Computed values

rev-vdW-DF2//r2SCAN+rVV10 predicts that the reaction Hacac → acac* + H* (by O-H scission; Hacac = acetylacetone (enol)) on Cu2O(100) with a bridging OH density of 5.6 nm⁻², as a model of the native oxide on Cu (simulation cell cross-section 1.43 nm²) (remark: r2SCAN+rVV10 missed its lab check on barriers) has an Ea from the adsorbed state of 0.83 eV and an ETS − E(separated reactants) of 0.08 eV.
transition-state theory on optB88-vdW//r2SCAN+rVV10 (no better than guessing on published processes) predicts that the initial uptake of (tert-butyl)phosphine with no inhibitor on Si(100)-(2×1) surface with two Cl per dimer (one on each atom) versus an amorphous SiO2 surface with 4.1 OH sites per nm² (precursor pressure at the surface 10 Pa) (remark: r2SCAN+rVV10 missed its lab check on sticking probabilities; first steps on ideal surfaces, not a film's selectivity; one patch of a glass that a learned potential made; the slab has a lower form; this approach missed its lab check on selectivity; uptake on Cl-terminated Si is rough; uptake on SiO2 may be too low) has a log10 of the uptake rate on chlorine-terminated silicon relative to SiO2 at 600 °C of 5.5.
r2SCAN gives a Ga atom (bonded to 4 O; 2.40 Å from the defect) at interstitial H (charge +1; as a hydroxyl; nearest metals Ga at 2.4 Å, Zn at 2.7 Å, Zn at 2.8 Å, Zn at 2.9 Å and Ga at 3.0 Å) in a-In–Ga–Zn–O with cation ratio In:Ga:Zn = 3:1:1 (remark: not checked against measurements; a learned potential made the glass; without the cell's charged background, about 0.2 eV higher per unit of positive charge; with the core hole its sign may differ) an initial-state gallium 1s core-electron binding energy minus its mean value in the film without defects of 0.17 eV and an initial-state chemical shift of the Ga 1s XPS binding energy from the same atom's defect-free value of 0.20 eV.
ωB97M-V/SMD//B3LYP-D4 predicts that the first intermediate in the aqueous cleavage of the Si-O bond of Si(OH)3-OGe(OH)3 (a cluster model of SiGe's oxide) by acid hydrolysis with H3O⁺ (3 further explicit waters, etchant at 1 mol/L, associative path; at this point: adduct) has a WBI of the Si–O bond to the leaving group of 0.48, an intrinsic atomic orbital (IAO) charge on the Si center of 1.90 e and a leaving O atom charge (IAO) of -0.83 e.
rev-vdW-DF2 gives vanadium on W's site beside O on Se's site in free-standing monolayer 2H-WSe2 (remark: such values missed their lab check) an ε(0/−) − Ev of 0.47 eV, an Ec − ε(0/−) of 1.13 eV and an ε(0/-1) − E_vac of -4.84 eV.
r2SCAN-D4/SMD//B3LYP-D4 with 12 explicit outer waters gives the reaction [CdF(H2O)5]⁺ + F⁻ ⇌ [CdF2(H2O)4] + H2O in aqueous solution (remark: the same calculation in ωB97M-V/SMD missed its lab check; the method's mean absolute error on like measurements is 1.9 log units) a log₁₀ K_bind (25 °C) of -2.7.
RPBE on rescaled rev-vdW-DF2 geometries predicts that F in place of one Ru atom 4.2 Å below the Al/Ru-terminated RuAl(110) surface (F relaxes off the site) (remark: the same calculation in rev-vdW-DF2 missed its lab check on pure metals) has an energy to replace one ruthenium atom with fluorine, referred to gaseous HF less half a molecule of H2 and to solid ruthenium of 2.76 eV.
r2SCAN gives interstitial O in amorphous In-Ga-Zn-O with an In:Ga:Zn atomic ratio of 3:1:2 (at a site where it rests at charge 0 as a peroxide ion, with O bonded to Ga at 1.95 Å, Zn at 2.38 Å, and O bonded to Zn at 1.98 Å, In at 2.40 Å, In at 2.50 Å) (remark: a learned potential made the glass; not checked against measurements, and a related check on crystals missed; one site in one model; includes a lasting rearrangement of the glass) an ε(0/2−) − Ev of 0.63 eV.
r2SCAN+rVV10 gives cubic rocksalt (B1) Al0.83Sc0.17N with 4.17% indium substitution on the cation sublattice (zero pressure, one Al38Sc8In2N48 SQS) a mean Bader charge on Al atoms of 2.53 e, a mean Bader charge on Sc atoms of 1.90 e, a mean Bader charge on In atoms of 1.72 e and a mean Bader charge on N atoms of -2.39 e.
transition-state theory on HSE06-D3(BJ)//r2SCAN+rVV10 gives the etch step *OH + *OH → *O + H2O(g) (H2O forming from OH and a neighbouring OH; once the site has reacted with 2 HF) on bare α-Al2O3(0001) (1.37 nm² cell) (remark: not checked against measurements; the initial surface may have a lower form; the products lie above the transition state) a lg(k/s⁻¹) for passage over the barrier at 25 °C of -11.8, a lg(k/s⁻¹) for passage over the barrier at 250 °C of -0.8 and a lg(k/s⁻¹) for passage over the barrier at 600 °C of 5.0.
ωB97M-V//ωB97X-D3(BJ) gives the gas-phase dissociation Pd(allyl)(OH)⁻ → Pd(allyl) + OH⁻ (remark: not checked against measurements) an energy change on dissociation at 0 K of 2.56 eV.
r2SCAN ΔSCF gives an O atom (of a hydroxyl; neighbours Ga at 1.85 Å (which has 4 O), In at 2.11 Å (5 O); H at 1.020 Å; 1.02 Å from the defect) at interstitial H (charge +1; as a hydroxyl; nearest metals In at 2.4 Å, Ga at 2.5 Å, Ga at 2.6 Å, Ga at 2.8 Å and Ga at 3.0 Å) in a-In–Ga–Zn–O with cation ratio In:Ga:Zn = 1:4:1 (remark: a learned potential made the glass; without the cell's charged background, about 0.2 eV higher per unit of positive charge) an O 1s binding energy relative to the average for oxygen in the defect-free film of 1.17 eV.
HSE06 on r2SCAN geometries predicts that an O atom (bonded to 2 In and 2 Ga; 3.08 Å from the defect) at an O vacancy holding one H (charge -1; as H on metal; the missing O was bonded to 1 In, 1 Ga and 1 Zn; nearest metals Zn at 1.8 Å, In at 1.8 Å, In at 2.8 Å, In at 2.9 Å and Ga at 3.1 Å) in a-In–Ga–Zn–O with cation ratio In:Ga:Zn = 4:2:3 (remark: such values missed their lab check; a learned potential made the glass; metals trap two of the electrons, and in HSE06 such forms are almost never as stable as charge +1; the sign means little, as η is near 1) has a ¹⁷O quadrupolar coupling constant C_Q of 2.00 MHz.
HSE06 ΔSCF on r2SCAN geometries predicts that an O atom (neighbours Ga at 1.86 Å (which has 4 O), Ga at 1.89 Å (4 O), Zn at 1.96 Å (4 O); 3.16 Å from the defect) at an O vacancy (charge +2; the missing O was bonded to 2 Ga and 1 Zn; nearest metals Zn at 2.7 Å, Ga at 2.7 Å, Ga at 3.1 Å, Zn at 3.7 Å and Ga at 3.8 Å) in amorphous Ga-Zn-O with Ga:Zn = 1:1 (remark: not checked against measurements; a learned potential made the glass; without the cell's charged background, about 0.2 eV higher per unit of positive charge) has an O 1s binding energy relative to the average for oxygen in the defect-free film of 0.74 eV.
RPBE predicts that Pb (space group Fm-3m) (remark: the lattice has imaginary phonons at 295 K in one or more functionals) has a length of lattice vector a of 5.1057 Å. Experiment gives it a = 4.949 Å (293 K).
PBEsol ΔSCF on r2SCAN geometries predicts that a complex of a Ge-on-Ga substitution and a N-on-O substitution in β-gallium oxide (space group C2/m, monoclinic) (charge 0, on the Ga site with 4 O at 1.84 to 1.87 Å and the O site with 4 Ga at 1.87 to 2.07 Å, atom: N with 1 Ge at 1.79 Å and 3 Ga at 1.98 to 2.03 Å, part of the defect) (remark: such values missed their lab check) has a N 1s core-level binding energy shift relative to substitutional N on the O site in charge state -1 of 0.89 eV.
LDA predicts that P42/nmc-phase Hf0.5Zr0.5O2 whose cation sites are 6.25% Ga and whose O sites are 1.56% vacant, the vacancies compensating the dopant (lattice-matched to the polar phase's (111) plane under 0% biaxial strain, own minimum-energy orientation, cation disorder from a single Hf15Zr15Ga2O63 SQS) (remark: not checked against measurements) has an ε∞ (mean) of 5.32.
LC-ωPBE-D3(BJ)/SMD//B3LYP-D4 gives the aqueous cleavage of the Ga-O bond of Ga(OH)2(H2O)-OSn(OH)3 (a cluster model of an oxide of In, Ga, Zn or Sn, such as IGZO or ITO) by H3PO4 (3 further explicit waters, etchant at 1 mol/L, a path on which the metal first binds the new group) (remark: this method missed its lab check; no saddle was found, so a constrained structure stands in for it; includes the metal's uptake of water; the metal may hold too few waters; forms with a further bridge, which can be much lower, were left out) a Gibbs energy of the Ga–O cleavage transition state (TS2) at 25 °C measured from the reactants at infinite separation of -52.1 kJ/mol.
r2SCAN+rVV10 predicts that atomic H adsorbed on α-cristobalite SiO2(101) with 2.4 OSiMe3 and 2.4 OH per nm² (coverage 0.61 per nm²) (remark: one of several forms of this termination; at best metastable, as a reacted form is lower in r2SCAN+rVV10) has a shortest nonbonded H···H distance between adsorbate and surface of 1.97 Å.
ωB97M-V//ωB97X-D3(BJ) gives gaseous TiCp(OMe) (name: (cyclopentadienyl)(methoxo)titanium) a positive-ion energy change on relaxing from the neutral's geometry of -0.14 eV.
rev-vdW-DF2 predicts that the reaction CCHCC* → CHCC* + C* on Ru(0001) (remark: not checked against measurements) has a ΔE_rxn (species adsorbed separately) of -0.09 eV.
r2SCAN-D4//PBE0-D3(BJ) gives the gas-phase reaction GaCl2(Me-amd) → GaCl(Me-amd) + Cl (Me-amd: N,N'-dimethylacetamidinato) (remark: not checked against measurements) a bond dissociation energy at 298 K (as an enthalpy) of 432.1 kJ/mol.
optB88-vdW//rev-vdW-DF2 gives surface decomposition of CH3CH* to CH2CH* + H* on the Si termination of TaSi2(10-12) (remark: not checked against measurements) a ΔE_rxn (species adsorbed separately) of 0.12 eV.
rev-vdW-DF2 gives Al–acac bond breaking (Al(acac)Cl* → AlCl* + acac*) on the Al/Ir-terminated IrAl(110) slab (acac: acetylacetonate) (remark: DFT didn't follow the whole path) a d(Al–O) at the transition state for the bond being cleaved of 2.68 Å, a magnitude of the TS imaginary frequency with the slab atoms held fixed of 144 1/cm, a net adsorbate charge at the transition state from Bader analysis of -0.18 e and a change in forward activation energy on including zero-point energy of -0.06 eV.